Computed values

diamond cubic Si in Fd-3m, In on Si's site next to Sn on Si's site, charge 0, spin 1/2, about C3v symmetry, nucleus: Si with 3 Si at 2.34 to 2.35 Å and 1 Sn at 2.52 Å, 2.52 Å from the atom with the most spin, mean of 3 alike | hybrid DFT (HSE06) (remark: the isotropic part lacks core polarization) | Fermi-contact hyperfine coupling a for silicon-29 3.21 MHz | ²⁹Si anisotropic hyperfine parameter b (with A∥ = a + 2b) -3.65 MHz